Calculated properties

[r2SCAN+rVV10] SiOCH, modeled as methylated amorphous SiO2 with 2.8 Si-CH3 and 1.4 OH per nm², reaction O-H* + Ru(EtCp)2 → O-Ru(EtCp)* + EtCpH (Ru(EtCp)2 = bis(ethylcyclopentadienyl)ruthenium) at a full inhibitor layer of bis(dimethylamino)dimethylsilane (bound by SiMe2(NMe2)2 + H* → SiC4H12N* + C2H7N; 0.7 per nm²), in-plane cell area 1.45 nm² (remark: an unconfirmed saddle; one patch of a glass that a learned potential made; the slab may have a lower form): Bader net atomic charge of the reacting O at the saddle point = -1.45 e, Bader net atomic charge of the reacting H at the saddle point = 0.42 e, Bader net atomic charge of the reacting Ru at the saddle point = 0.81 e, Bader net atomic charge of the reacting C at the saddle point = -0.19 e